At the DFT-PBEsol level, the (001) surface of orthorhombic Ti2VSi6 in C222 (6.5-Å-thick slab) shows a work function Φ of 3.7 eV.

At the HISS level, the (100) surface of β-RbCrCl3 in C2/m (12.0 Å film) (remark: not the ground state) shows an ionization energy of 5.9 eV.

At the PET-OMAD-S (machine-learned potential) level, LaIrAl in Pnma shows a minimum optical phonon frequency ω_min at the Γ point (imaginary modes negative) of 56.42 cm-1.

At the DFT-HSE06 level, a neutral vacant gallium site in monoclinic Ca2Pt2GaSn3 in Cm (32 atoms/cell) shows a DOS near EF (about ±0.4 eV) of 0.283 states/eV per atom.

According to DFT-r2SCAN, the (110) surface of tetragonal MnFeCoPd in P4mm (3.8-Å-thick slab) has a surface energy per unit area of 1.8 J/m^2.

According to DFT-PBEsol, Nb substituting for Zn in ZnO2 in Pa-3 (1 in 8) (remark: doubtful) has a net spin magnetization integrated over the cell of 0.111 Bohr magnetons and a highest spin magnetic moment among all atomic sites of 0.416 Bohr magnetons.

At the PET-OMat-S (machine-learned potential) level, platinum incorporated on the copper sublattice (site 2 of 3) in orthorhombic Y6PdCu5 in Cmmm (1-in-15 replacement) shows a ΔE_sub of -2.0 eV.

At the DFT-PBEsol level, rhombohedral AcTlSe2 in R-3m shows a c13 of 28.17 GPa, a c33 of 48.38 GPa, a c44 of 24.18 GPa, a ν (Hill average) of 0.286, an aggregate compressional wave velocity VP of 2.913 km s⁻¹ and a polycrystalline transverse sound velocity of 1.596 km s⁻¹.